{"formula": "Ga(NH₂)₂(NH₃)-NHGa(NH₂)₂(NH₃)(aq)", "case": "before any attack on the bond shown by the dash", "xc": "B3LYP-D4/C-PCM", "Ga-N distance (bond to the leaving group) [Å]": 2.028}
{"formula": "first saddle point along the reaction coordinate for Ga–N cleavage by HF₂⁻ in water (GaN modeled as a GaF₂(H₂O)-NHGa(OH)₂(H₂O) cluster)", "case": "3 further explicit waters, etchant at 1 mol/L, a path on which the metal first binds the new group; at this point: Ga-F forms", "xc": "B3LYP-D4/C-PCM", "Ga-N distance (bond to the leaving group) [Å]": 1.931, "magnitude of the imaginary frequency [cm-1]": 118, "Ga-F distance (forming bond) [Å]": 2.637, "angle between the forming bond and the bond to the leaving group [degrees]": 80}